Calculated properties

According to GGA-PBEsol, orthorhombic BaSr3TiCoO8 in Amm2 has a net magnetic moment μ of 0.1 μ_B/atom.

According to r²SCAN, the (001) surface of VPt5Ni6 in Immm (5.6 Å film) (remark: doubtful) has a net magnetic moment μ of 0.3 μ_B/atom.

According to r²SCAN, orthorhombic CrFe2Rh3 in Cmmm has a net magnetic moment μ of 1.3 μ_B/atom.

At the HSE level, the (010) surface of Mn2Co3Al in Cmmm (11.9 Å film) shows a net magnetic moment μ of 1.9 μ_B/atom.

At the LDA level, a hexagonal NbMn2(10-10) slab in P6_3/mmc (t_film = 4.1 Å) shows a net magnetic moment μ of 0.4 μ_B/atom.

At the r2SCAN+rVV10 level, tetragonal Fe8Zn in I4/mmm shows a net magnetic moment μ of 2.3 μ_B/atom.

According to HSE12, a tetragonal SrLaNiO4(100) slab in I4mm (t_film = 3.8 Å) has a net magnetic moment μ of 0.1 μ_B/atom.

At the r²SCAN level, a cubic NaReF6(110) slab in Fm-3m (t_film = 8.9 Å) shows a net magnetic moment μ of 0.2 μ_B/atom.

At the GGA-PBEsol level, a hexagonal FeCo5(10-10) slab in P-62m (t_film = 7.4 Å) shows a net magnetic moment μ of 1.9 μ_B/atom.

At the GGA-PBEsol level, a trigonal Co2Ag(10-10) slab in P-3m1 (t_film = 6.8 Å) shows a net magnetic moment μ of 1.2 μ_B/atom.

According to r²SCAN, a cubic VCrRuGa(110) slab in F-43m (t_film = 8.4 Å) (remark: doubtful) has a net magnetic moment μ of 0.6 μ_B/atom.

At the GGA-PBEsol level, a monoclinic Pt6Ni5Al(100) slab in C2/m (t_film = 12.9 Å) shows a net magnetic moment μ of 0.3 μ_B/atom.

At the HSE level, a hexagonal Nb2Cu3Al(10-10) slab in P6_3/mmc (t_film = 12.8 Å) shows a net magnetic moment μ of 0.1 μ_B/atom.

At the GGA-PBEsol level, the (001) surface of CrBr2 in P42/mnm (5.6 Å film) shows a net magnetic moment μ of 1.3 μ_B/atom.

At the GGA-PBEsol level, a film with its surfaces parallel to the (010) planes of MnB4 (roughly 11 angstroms thick) (remark: doubtful) shows a net magnetic moment μ of 0.1 μ_B/atom.

According to HSE, a tetragonal LaMn2GeSi(100) slab in I4mm (t_film = 6.0 Å) has a net magnetic moment μ of 1.4 μ_B/atom.